amorphous In-Ga-Zn oxide (In:Ga:Zn = 2:1:3), In atom (neighbours O at 2.10, 2.14, 2.17, 2.21, 2.29 and 2.51 Å; nearest metal Zn at 2.90 Å; 2.34 Å from the defect) at interstitial H (charge +1; as a hydroxyl; nearest metals Zn at 2.3 Å, In at 2.3 Å, Zn at 2.4 Å, Ga at 2.7 Å and Zn at 3.0 Å) by DFT-r2SCAN (remark: such values missed their lab check, which had only other elements; a learned potential made the glass) → ¹¹⁵In quadrupolar coupling constant C_Q -260 MHz, quadrupolar asymmetry parameter ηQ 0.19
hydroxylated α-Al2O3(0001), with 15.3 bridging OH per nm², loss peak (mostly the O-H stretch of OH bonded to two Al; the lower in wavenumber of 2 such) in the infrared difference spectrum (after less before, reacting groups only, field normal to the surface, 20 cm-1 line width) of the step O-H* + HfCl4 → O-HfCl3* + HCl, 1.4 nm² cell by r2SCAN+rVV10 (remark: such values missed their lab check in r2SCAN+rVV10; the product may have lower forms) → wave number (harmonic) 3806 cm-1
body-centered tetragonal niobium dioxide in I4₁/a, argon at an interstitial site (Arᵢ) by DFT-r2SCAN (remark: this charge state isn't settled) → dNN(Ar–O) at q = +2 2.35 angstrom, dNN(Ar–O) at q = -2 2.39 angstrom
hydrogen-terminated Ge(111) surface, reaction Si3H8(g) + H* → SiH3* + Si2H6(g) (exchange with a surface group; the two bonds swap partners) at a surface Ge atom, periodic surface cell, 1.25 nm² by r2SCAN+rVV10 (remark: not checked against measurements) → ΔE_ads before reaction (negative if bound) -0.29 eV, E(separated products) − E(separated reactants) -0.34 eV, reaction energy from separated reactants to adsorbed products, before desorption -0.57 eV, ΔE_des of the gaseous product 0.22 eV
wurtzite Zn0.67Mg0.33O with Y on 4.17% of the cation sites and compensating vacancies on 2.08% of the cation sites, stress-free, one quasi-random Zn29Mg16Y2O48 cell, single domain by DFT (LDA) (remark: not checked against measurements) → stiffness tensor element c11 198 GPa, stiffness tensor element c12 123 GPa, stiffness tensor element c13 106 GPa, stiffness tensor element c33 171 GPa, stiffness tensor element c44 42 GPa
the gas-phase dissociative ionization e⁻ + CuHCl → CuCl⁺ + H + 2 e⁻ by ωB97M-V//ωB97X-D3(BJ) (remark: not checked against measurements) → thermodynamic threshold (T = 0 K) 11.51 eV
aqueous cleavage of the Si-O bond of Si(OH)2(O⁻)-OSiH3 (a cluster model of SiO2 in an alkali) by HF, associative attack at 1 molar etchant, with 3 more water molecules included explicitly by ωB97M-V/SMD//B3LYP-D4 (remark: this method missed its lab check) → ΔGRC relative to isolated reactants (T = 25 °C) -45.9 kJ/mol, Gibbs free energy of the first transition state (Si-F bond formation) relative to the separated reactants at 25 °C -28.1 kJ/mol, Gibbs energy of the addition intermediate at 25 °C measured from the isolated reactants -37.2 kJ/mol, ΔG(isolated reactants → transition state 2) for cleavage of the Si–O bond at 25 °C -2.1 kJ/mol, G_rel of the product complex (25 °C, reference: infinitely separated reactants) -33.8 kJ/mol
non-crystalline In-Zn oxide of metal composition In:Zn = 1:2, hydroxyl's H at interstitial H (charge +1) by LAK on r2SCAN geometries (remark: such values missed their lab check, which had only other elements; a learned potential made the glass; some sites aren't minima in HSE06; some sites include a lasting rearrangement of the glass) → unsigned quadrupolar coupling C_Q of the ²H nucleus, average of 8 sites 0.216 MHz, ²H quadrupole coupling e²qQ/h (C_Q), smallest magnitude among 8 sites 0.129 MHz, max. absolute ²H QCC (C_Q, 8 sites) 0.302 MHz, 1σ spread in the magnitude of C_Q(²H) across 8 sites 0.063 MHz
diamond cubic silicon in Fd-3m, chlorine–antimony complex (Clᵢ–Sb_Si), total magnetic moment 1 μB for q = +1 and 0 μB for q = 0, metastable configuration at q = 0 by HISS (remark: one charge is never the lowest (negative U); the pair isn't bound at some charges; one vibration describes it poorly; such values missed their lab check) → dimensionless Huang–Rhys coupling constant S for the defect relaxing in charge state +1 from its charge 0 geometry 21, effective vibrational quantum ħΩ at charge +1 along the generalized coordinate Q between charge states +1 and 0 14 meV, dimensionless Huang–Rhys coupling constant S for the defect relaxing in charge state 0 from its charge +1 geometry 19, effective vibrational quantum ħΩ at charge 0 along the generalized coordinate Q between charge states +1 and 0 15 meV, spectral width of the emission at T = 0 K (e⁻ capture, initial q = +1) 0.04 eV, FWHM at 0 K of the luminescence from hole capture by a centre of charge 0 0.08 eV
AlMe2Cl adsorbed on AlN(10-10), with one F on each top Al and one H on each top N, coverage 1.08 per nm², intact by RPBE-D3//r2SCAN+rVV10 (remark: not checked against measurements) → adsorption energy relative to ½ [AlMe2Cl]2 -0.34 eV
gaseous YCp3⁺, doublet, cation of: tris(cyclopentadienyl)yttrium by ωB97X-D3(BJ) → Y partial atomic charge (Hirshfeld) 0.54 e, least positive Hirshfeld charge on one cyclopentadienyl ligand 0.15 e, most positive Hirshfeld charge on one cyclopentadienyl ligand 0.17 e, Y Hirshfeld spin population -0.03, lowest Hirshfeld spin population on one cyclopentadienyl ligand 0.33, highest Hirshfeld spin population on one cyclopentadienyl ligand 0.37
dissociative attachment process e + PH₂I → I + PH₂⁻ in the gas phase by PBE0-D3(BJ)//ωB97X-D3(BJ) (remark: not checked against measurements) → thermodynamic threshold (T = 0 K) 1.03 eV
Si-rich hydrogenated amorphous silicon nitride (a-SiN:H, 13 at.% H, Si₅₂N₅₆H₁₆ supercell), reaction Si-H + H2O → Si-OH + H2 of one molecule with one Si-H bond, via the lowest-energy TS located among the bonds studied by rev-vdW-DF2 on r2SCAN+rVV10 geometries (remark: barely checked against measurements; the glass is a bond-switching model; probably about 0.2 eV too low, to judge by coupled cluster on molecules) → reaction barrier measured from the molecule's most stable state beside the bond 0.69 eV
gas-phase oxidative addition Mo(CH2CHCH2)Cp(CO) + SiH2Cl2 → Mo(CH2CHCH2)(SiH2Cl)CpCl(CO) by transition-state theory with Eckart tunneling on PW6B95-D3(BJ)//ωB97X-D3(BJ) (remark: the same calculation in ωB97M-V missed its lab check on rates; part of the path wasn't followed, so the barrier may be higher; overstated, as the saddle lies below the reactants; may be far slower at low pressure) → common logarithm of the high-pressure limiting rate coefficient in cm³ molecule⁻¹ s⁻¹ at 100 °C -11.8, common logarithm of the high-pressure limiting rate coefficient in cm³ molecule⁻¹ s⁻¹ at 200 °C -12.7, common logarithm of the high-pressure limiting rate coefficient in cm³ molecule⁻¹ s⁻¹ at 300 °C -13.3, common logarithm of the high-pressure limiting rate coefficient in cm³ molecule⁻¹ s⁻¹ at 400 °C -13.7
gas-phase reaction WCl5 + Si(OH)(NH2)3 → W(OSi(NH2)3)Cl4 + HCl, second reactant: a molecular model of a silanol on nitride; surface modeled: silicon nitride by ωB97X-D3(BJ) → ΔS‡(298 K, 1 bar) relative to separated reactants on the doublet surface -178.3 J/(mol K), ZPE contribution to ΔH‡ relative to the separated reactants on the doublet surface -11.3 kJ/mol
gas-phase dissociation GaMe(tBu) → Ga(tBu) + CH3 by CCSD(T)//ωB97X-D3(BJ) (remark: not checked against measurements) → bond strength (BDE, 0 K) 1.43 eV